Computed values

crystal & symmetry & case & functional & remark & activation energy for vacancy-mediated diffusion at equilibrium, referenced to the most stable site [eV] \\
\hline
Zr (zirconium) & P6_3/mmc & Cd impurity & optB86b-vdW on r2SCAN geometries & the same calculation in r2SCAN missed its lab check on differences between solutes & 2.85 \\
W & Im-3m & dissolved Bi & PBEsol on r2SCAN geometries & the same calculation in r2SCAN missed its lab check on differences between solutes & 4.59 \\